Calculated properties

- yttrium and tantalum co-doped ZrO2, antipolar orthorhombic phase (Pbca), at 3.12% and 3.12% of cation sites, respectively, σ = 0, single SQS configuration, Zr30YTaO64: DFT-LDA (remark: not checked against measurements) relative energy (polar Pca2_1 phase = 0) -13.9 meV per formula unit
- HfO2 in the orthorhombic Pbcn structure with 3.12% Mg on the cation sublattice and 1.56% charge-compensating vacancies on the O sublattice, σ = 0, single SQS configuration, Hf31MgO63: HSE06 on r2SCAN+rVV10 geometries (remark: not checked against measurements) relative energy (polar Pca2_1 phase = 0) 12.5 meV per formula unit
- monoclinic (P21/c) HfO2 in which Zr takes 50% of the metal sites by successively filling neighbouring metal planes normal to the a axis of the polar structure, σ = 0, Hf16Zr16O64 supercell: DFT-LDA (remark: not checked against measurements) relative energy (polar Pca2_1 phase = 0) -44.3 meV per formula unit
- non-polar orthorhombic (Pbcn) Hf0.5Zr0.5O2 with Ga on 6.25% of the cation sites and Ta on 6.25% of the cation sites, stress-free, one quasi-random Hf14Zr14Ga2Ta2O64 cell: DFT (r2SCAN) (remark: not checked against measurements) relative energy (polar Pca2_1 phase = 0) 15.9 meV per formula unit
- tetragonal (P42/nmc) Hf0.5Zr0.5O2 with Y on 6.25% of the cation sites, Ga on 6.25% of the cation sites and compensating vacancies on 3.12% of the O sites, stress-free, one quasi-random Hf14Zr14Y2Ga2O62 cell: HSE06 on r2SCAN+rVV10 geometries (remark: the same calculation in r2SCAN+rVV10 missed its lab check) relative energy (polar Pca2_1 phase = 0) -18.7 meV per formula unit
- In/Ta co-doped tetragonal ZrO2 (P42/nmc) with 3.12% In and 3.12% Ta on the cation sites, σ = 0, single SQS configuration, Zr30InTaO64: DFT (PBEsol) (remark: the same calculation in r2SCAN+rVV10 missed its lab check) relative energy (polar Pca2_1 phase = 0) 28.8 meV per formula unit
- tetragonal (P42/nmc) ZrO2 with Ga on 6.25% of the cation sites and Ta on 6.25% of the cation sites, stress-free, one quasi-random Zr28Ga2Ta2O64 cell: HSE06 on r2SCAN+rVV10 geometries (remark: the same calculation in r2SCAN+rVV10 missed its lab check) relative energy (polar Pca2_1 phase = 0) 3.4 meV per formula unit
- Al-Ta co-doped Pbcn Hf0.5Zr0.5O2 (12.5 cat.% Al, 12.5 cat.% Ta), σ = 0, single SQS configuration, Hf12Zr12Al4Ta4O64: r2SCAN+rVV10 (remark: not checked against measurements) relative energy (polar Pca2_1 phase = 0) 7.3 meV per formula unit
- HfO2 in the orthorhombic Pbcn structure with 6.25% Pb on the cation sublattice and 3.12% charge-compensating vacancies on the O sublattice, σ = 0, single SQS configuration, Hf30Pb2O62: DFT (r2SCAN) (remark: not checked against measurements) relative energy (polar Pca2_1 phase = 0) 36.2 meV per formula unit
- Al/Ta co-doped tetragonal HfO2 (P42/nmc) with 6.25% Al and 6.25% Ta on the cation sites, σ = 0, single SQS configuration, Hf28Al2Ta2O64: HSE06 on r2SCAN+rVV10 geometries (remark: the same calculation in r2SCAN+rVV10 missed its lab check; the tetragonal cell is distorted, and is tetragonal only on average) relative energy (polar Pca2_1 phase = 0) 14.4 meV per formula unit
- P21/c Hf0.5Zr0.5O2 co-doped with 6.25% Y and 6.25% Gd on the cation sublattice, charge-compensated by vacancies on 3.12% of O sites, σ = 0, single SQS configuration, Hf14Zr14Y2Gd2O62: DFT (PBEsol) (remark: not checked against measurements) relative energy (polar Pca2_1 phase = 0) -28.7 meV per formula unit
- antipolar o-Hf0.5Zr0.5O2 (Pbca) containing 6.25% La and 6.25% Y on a cation basis plus compensating V_O on 3.12% of the O sublattice, σ = 0, single SQS configuration, Hf14Zr14La2Y2O62: HSE06 on r2SCAN+rVV10 geometries (remark: not checked against measurements) relative energy (polar Pca2_1 phase = 0) 4.1 meV per formula unit
- tetragonal (P42/nmc) Hf0.5Zr0.5O2 with Gd on 12.5% of the cation sites, Si on 6.25% of the cation sites and compensating vacancies on 3.12% of the O sites, stress-free, one quasi-random Hf13Zr13Gd4Si2O62 cell: DFT (PBEsol) (remark: the same calculation in r2SCAN+rVV10 missed its lab check; a more distorted form of the stress-free polar phase is lower; the tetragonal cell is distorted, and is tetragonal only on average) relative energy (polar Pca2_1 phase = 0) -55.0 meV per formula unit
- antipolar orthorhombic (Pbca) HfO2 with Si on 6.25% of cation sites and uncompensated O vacancies on 1.56% of O sites, σ = 0, single SQS configuration, Hf30Si2O63: HSE06 on r2SCAN+rVV10 geometries (remark: not checked against measurements) relative energy (polar Pca2_1 phase = 0) 7.7 meV per formula unit
- non-polar orthorhombic HfO2 (space group Pbcn), at zero stress: HSE06 on r2SCAN+rVV10 geometries (remark: not checked against measurements) relative energy (polar Pca2_1 phase = 0) -4.1 meV per formula unit
- HfO2 with the monoclinic P21/c structure and 18.8% cationic substitution by Ti, σ = 0, single SQS configuration, Hf26Ti6O64: DFT (r2SCAN) (remark: not checked against measurements) relative energy (polar Pca2_1 phase = 0) -74.4 meV per formula unit
- antipolar orthorhombic (Pbca) HfO2 with Co on 6.25% of the cation sites and compensating vacancies on 3.12% of the O sites, stress-free, one quasi-random Hf30Co2O62 cell: DFT (PBEsol) (remark: not checked against measurements) relative energy (polar Pca2_1 phase = 0) -13.7 meV per formula unit
- ZrO2 in the tetragonal P42/nmc structure with Nd replacing 12.5% of the cations, charge-balanced by vacancies on 3.12% of the O sites, σ = 0, single SQS configuration, Zr28Nd4O62: DFT (r2SCAN) (remark: the same calculation in r2SCAN+rVV10 missed its lab check; the polar phase is strongly distorted) relative energy (polar Pca2_1 phase = 0) -22.9 meV per formula unit
- Mo-doped antipolar o-ZrO2 (Pbca) with 6.25% Mo and 3.12% compensating vacancies, both as fractions of the cation sites, σ = 0, single SQS configuration, Zr29Mo2O64: DFT (PBEsol) (remark: not checked against measurements) relative energy (polar Pca2_1 phase = 0) -4.1 meV per formula unit
- antipolar orthorhombic (Pbca) ZrO2 with La on 6.25% of the cation sites, Si on 3.12% of the cation sites and compensating vacancies on 1.56% of the O sites, stress-free, one quasi-random Zr29La2SiO63 cell: DFT (r2SCAN) (remark: not checked against measurements) relative energy (polar Pca2_1 phase = 0) 1.5 meV per formula unit
- monoclinic P21/c Hf0.5Zr0.5O2 with 6.25% cation-site Sb doping and 1.56% of O sites vacant for charge compensation, σ = 0, single SQS configuration, Hf15Zr15Sb2O63: DFT (r2SCAN) (remark: not checked against measurements) relative energy (polar Pca2_1 phase = 0) -37.0 meV per formula unit
- Ca/Mo co-doped tetragonal ZrO2 (P42/nmc) with 3.12% Ca and 3.12% Mo on the cation sites, σ = 0, single SQS configuration, Zr30CaMoO64: DFT-LDA (remark: the same calculation in r2SCAN+rVV10 missed its lab check) relative energy (polar Pca2_1 phase = 0) -8.3 meV per formula unit
- Hf0.5Zr0.5O2 in the tetragonal P42/nmc structure with Ba replacing 9.38% of the cations, charge-balanced by vacancies on 4.69% of the O sites, σ = 0, single SQS configuration, Zr15Hf14Ba3O61: DFT (PBEsol) (remark: the same calculation in r2SCAN+rVV10 missed its lab check; a more distorted form of the stress-free polar phase is lower; the tetragonal cell is distorted, and is tetragonal only on average) relative energy (polar Pca2_1 phase = 0) -43.9 meV per formula unit
- non-polar orthorhombic (Pbcn) HfO2 with Y on 3.12% of the cation sites and Nb on 3.12% of the cation sites, stress-free, one quasi-random Hf30YNbO64 cell: HSE06 on r2SCAN+rVV10 geometries (remark: not checked against measurements) relative energy (polar Pca2_1 phase = 0) -6.0 meV per formula unit
- tetragonal (P42/nmc) ZrO2 with Ca on 3.12% of the cation sites, compensating vacancies on 1.56% of the O sites and uncompensated vacancies on 1.56% of the O sites, stress-free, one quasi-random Zr31CaO62 cell: DFT (r2SCAN) (remark: the same calculation in r2SCAN+rVV10 missed its lab check) relative energy (polar Pca2_1 phase = 0) 15.5 meV per formula unit
- antipolar orthorhombic (Pbca) HfO2 with N on 6.25% of the anion sites and compensating vacancies on 3.12% of the O sites, stress-free, Hf32O58N4 cell: DFT (PBEsol) (remark: not checked against measurements) relative energy (polar Pca2_1 phase = 0) -1.6 meV per formula unit
- antipolar o-Hf0.5Zr0.5O2 (Pbca) containing 6.25% Ga and 6.25% Sc on a cation basis plus compensating V_O on 3.12% of the O sublattice, σ = 0, single SQS configuration, Hf14Zr14Ga2Sc2O62: DFT (PBEsol) (remark: not checked against measurements; a more distorted form of the stress-free polar phase is lower) relative energy (polar Pca2_1 phase = 0) -8.6 meV per formula unit
- non-polar orthorhombic (Pbcn) HfO2 with Ta on 6.25% of the cation sites and N on 3.12% of the anion sites, stress-free, one quasi-random Hf30Ta2O62N2 cell: DFT-LDA (remark: not checked against measurements) relative energy (polar Pca2_1 phase = 0) 114.2 meV per formula unit
- monoclinic (P21/c) HfO2 with Cd on 6.25% of the cation sites and compensating vacancies on 3.12% of the O sites, stress-free, one quasi-random Hf30Cd2O62 cell: DFT-LDA (remark: not checked against measurements) relative energy (polar Pca2_1 phase = 0) -37.4 meV per formula unit
- Hf0.5Zr0.5O2 in the tetragonal P42/nmc structure with Ca replacing 6.25% of the cations, charge-balanced by vacancies on 3.12% of the O sites, σ = 0, single SQS configuration, Hf15Zr15Ca2O62: r2SCAN+rVV10 (remark: this method missed its lab check; the tetragonal cell is distorted, and is tetragonal only on average) relative energy (polar Pca2_1 phase = 0) -20.3 meV per formula unit
- HfO2 in the tetragonal P42/nmc structure with Nd replacing 18.8% of the cations, charge-balanced by vacancies on 4.69% of the O sites, σ = 0, single SQS configuration, Hf26Nd6O61: DFT-LDA (remark: the same calculation in r2SCAN+rVV10 missed its lab check; the polar phase is strongly distorted; the tetragonal cell is distorted, and is tetragonal only on average; nearer to cubic than to tetragonal) relative energy (polar Pca2_1 phase = 0) -81.9 meV per formula unit
- antipolar orthorhombic (Pbca) HfO2 doped with 6.25 cat.% Al, charge-compensated by oxygen vacancies on 1.56% of the O sites, σ = 0, single SQS configuration, Hf30Al2O63: HSE06 on r2SCAN+rVV10 geometries (remark: not checked against measurements) relative energy (polar Pca2_1 phase = 0) 7.8 meV per formula unit